DFT results

When MgPtZn (Imma, orthorhombic) is calculated with DFT (r2SCAN), the states at the Fermi level per eV per atom of its element (Pt 5d) is 0.17 and the states at the Fermi level per eV per atom of its element (Zn 3d) is 0.010.

When Li₂SnS₃ (C2/c, monoclinic) is calculated with DFT (r2SCAN), the r2SCAN gap without the coupling is 1.81 eV. As measured, it has a band gap of 2.38 eV (monoclinic).

We ran DFT (r2SCAN) on CaYAu₄Zn₂ (P4/mmm, tetragonal) and found that its resistivity times mean free path along worst axis is 11.7 ×10⁻¹⁶ Ω m².

We ran DFT (r2SCAN) on MgPd6As4 (P-6m2) and found that its nearest neighbours (Pd–As) is 2.43 Å and its nearest neighbours (Mg–As) is 3.00 Å.

We ran r2SCAN+U+rVV10 on LiSrMnCl₆ (C2, monoclinic) and found that its quadrupole coupling size (Sr) is 19.2 MHz, its highest NQR line (Sr) is 3.12 MHz, its field gradient Vzz (Mn) is -4.25 ×10²¹ V/m², its field gradient's asymmetry (Mn) is 0.04, its quadrupole coupling size (Mn) is 33.9 MHz and its highest NQR line (Mn) is 10.2 MHz.

We ran DFT (r2SCAN) on Fe₃Ni (P2/m, monoclinic) and found that its states at the Fermi level per eV per atom of its element (Fe 3d) is 0.46 and its states at the Fermi level per eV per atom of its element (Ni 3d) is 0.57.

We ran DFT (r2SCAN) on Cu₅SnP (P4/mmm, tetragonal) and found that its interband ε2 (3 eV) is 17 and its interband ε2 (5 eV) is 7.4.

When La₅Mg₄Al₄ (I4/m, tetragonal) is calculated with DFT (r2SCAN), the magnetic moment is 0.18 μB per atom.

When CoMnTe (Cmcm, orthorhombic) is calculated with hybrid DFT (HSE06), the calculated band gap is 0.00 eV.

When MoCrB₂ (I4₁md, tetragonal) is calculated with DFT (r2SCAN), the field gradient Vzz (Mo) is -1.55 ×10²¹ V/m², the field gradient's asymmetry (Mo) is 0.63, the quadrupole coupling size (Mo) is 0.826 MHz, the highest NQR line (Mo) is 0.233 MHz, the field gradient Vzz (Cr) is 1.12 ×10²¹ V/m² and the field gradient's asymmetry (Cr) is 0.13.

When RbKGeSe2S (C2/m) is calculated with r2SCAN+rVV10, the electrons per atom (filled shells, Ge 4p) is 2.3, the electrons per atom (filled shells, Se 4p) is 4.7, the band centre from the valence band top (filled shells, Se 4p) is -1.56 eV, the electrons per atom (filled shells, S 3p) is 4.9 and the band centre from the valence band top (filled shells, S 3p) is -1.49 eV.

When La₃Pd₈Zn₃ (C2/m, monoclinic) is calculated with DFT (r2SCAN), the electrons per atom (filled shells, La 5d) is 2.1, the band centre from the Fermi level (filled shells, La 5d) is -2.71 eV, the electrons per atom (filled shells, La 4f) is 0.2, the band centre from the Fermi level (filled shells, La 4f) is -2.29 eV, the electrons per atom (filled shells, Pd 4d) is 9.4 and the band centre from the Fermi level (filled shells, Pd 4d) is -2.99 eV.